Within HSE06 hybrid DFT, tetragonal SrAg2O2 (I4_1/amd, tetragonal) is found to have a calculated E_gap of 2.67 eV.